Computed values

OH on a 2×2 InP(100) surface terminated in P dimers, one H per dimer, non-dissociative adsorption, θ = 0.72 nm⁻²
functional: RPBE-D3//r2SCAN+rVV10
remark: not checked against measurements; a bond of the surface opens
adsorption energy (negative if bound): -2.33 eV

zinc blende ZnS, V_S-V_Zn complex, ground-state configuration in each charge state
functional: HSE06
remark: not checked against measurements
change in formation energy at a hydrostatic volume change of -1.5% (charge 0): 24 meV
change in formation energy at a hydrostatic volume change of +1.5% (charge 0): -42 meV
change in formation energy at -2% biaxial strain in the (001) plane in the most favourable orientation (charge 0): -6 meV
change in formation energy at +2% biaxial strain in the (001) plane in the most favourable orientation (charge 0): -74 meV
change in formation energy at -1% strain under uniaxial stress along [110] in the most favourable orientation (charge 0): -3 meV
change in formation energy at +1% strain under uniaxial stress along [110] in the most favourable orientation (charge 0): -23 meV